DFT results

With HSE06+D3, we obtain for ScLuTe₂BrCl [Pmm2] a theoretical smallest direct gap of 1.722 eV.